Calculated properties

Task: estimate the HISS result for silicon-site phosphorus next to interstitial hydrogen in α-quartz SiO2 (μ_tot(q = +2) = 0 μB, μ_tot(q = +1) = 1 μB) (remark: it has rearranged away from the named sites; one charge is never the lowest (negative U); the pair isn't bound at some charges; from an extrapolated curve; such values missed their lab check).
Answer: lattice relaxation energy in charge state +1, starting from the relaxed structure of charge state +2 4.70 eV